First-principles data

r2SCAN+rVV10 gives a Cl atom (bonded to Al; one of 3 alike) of intact adsorbed AlCl3 on β-Si$_3$N$_4$(0001) slab with 6.0 F and 6.0 NH per nm² on its surface (at a coverage of 0.67/nm²) a d(Cl–Al) of 2.10 Å and a vertical distance above the highest heavy atom of the adsorbate-free surface of 2.1 Å.